First-principles data

AlInFe2Sc4 [No. 47], (010) biaxial strain, ε = +2.4%; MACE-MPA-0 (machine-learned potential); energy relative to the unstrained cell: 9.635 meV/atom; mean in-plane stress, positive in tension: 3.404 GPa
Ti2CO2 [I-4m2], +1% uniaxial strain along [100]; PBEsol (remark: without LO-TO splitting); highest zone-center phonon frequency: 721 cm⁻¹
PtRuZrSi2 [No. 119], lattice fixed to that of ZrRuNiSi2; PBE; mean distance to the nearest neighbour: 2.433 Å; mean distance from the Pt site to its 4 nearest neighbours: 2.356 Å
wurtzite ZnTe [P63mc]; PBE; elastic constant C33: 87.52 GPa; elastic constant C44: 18.48 GPa; Poisson's ratio (Hill average): 0.281; longitudinal speed of sound in a polycrystal: 3.647 km/s; transverse speed of sound in a polycrystal: 2.014 km/s; elastic Debye temperature: 216.1 K [lab value: ZnTe (F-43m): Poisson's ratio 0.31, longitudinal speed of sound 3.8 km/s (298 K); ZnTe (zincblende, F-43m): Debye temperature 223 K (from elastic constants, low-temperature limit)]
SnHfSe4 [No. 123], P = 2 GPa; r²SCAN; density of states within about 0.2 eV of the Fermi level: 0.535 states/eV per atom
GaInSSe [No. 187], (0001) biaxial strain, ε = +1%; HSE06@PBE; computed smallest direct gap: 1.087 eV
MnCrIn2O6 [No. 14]; PBE+U; formation energy: -2.04 eV per atom
rhombohedral perovskite AlLaO3, (0001) biaxial strain, ε = +2%; LDA (remark: without LO-TO splitting); highest zone-center phonon frequency: 737 cm⁻¹